DFT results

When CoNi2OsIr2Pt4 (P4/mmm) is calculated with DFT-r2SCAN (remark: the magnetic order is undecided), the magnetization M is 0.0 μB/atom.
When tetragonal PtZn3 (#139) is calculated with r2SCAN+rVV10, the magnetization M is 0.0 μB/atom.